Simulation summary

Calculations on N-adsorbed Al(111) (θ = 7.3 N/nm², initially adsorbate-free surface) (surface area of 0.83 nm² per cell) with r2SCAN+rVV10 (remark: a rebuilt layer, which a real surface needn't reach; from a provisional projection) yield an average ICOHP of the N-Al bonds for added N coordinated to 3 Al of -6.60 eV and an average covalent bond order ICOBI between N and Al for newly added N bonded to 3 Al of 0.79.

Calculations on N/RuAl(110) with 12.0 N atoms nm⁻² adsorbed on the originally clean surface (surface area of 1.00 nm² per cell) with r2SCAN+rVV10 (remark: a rebuilt layer, which a real surface needn't reach; from a provisional projection; r2SCAN+rVV10's magnetism here may be an artefact) yield a mean N-Al ICOHP (added N bonded to 3 Al and 1 Ru, with at least one of those over 0.6 Å above it) of -5.67 eV, a mean N-Al bond order ICOBI (added N bonded to 3 Al and 1 Ru, with at least one of those over 0.6 Å above it) of 0.60, a mean N-Ru ICOHP (added N bonded to 3 Al and 1 Ru, with at least one of those over 0.6 Å above it) of -3.88 eV and a mean N-Ru bond order ICOBI (added N bonded to 3 Al and 1 Ru, with at least one of those over 0.6 Å above it) of 0.56.